Crystal & Symmetry & Case & Method & Remark & Calculated bandgap energy [eV] \\
\hline
BaSrPb₄Te₆ & C2/m, no. 12 & under uniaxial strain of -1.2% in the [010] direction & HISS+SOC & doubtful: the step to a band edge, which was taken from another method's bands, may not hold here & 1.01 \\
Cd₃ZnSe₄ & P4̄m2, no. 115 & - & GW (G₀W₀@PBEsol) & - & 1.31 \\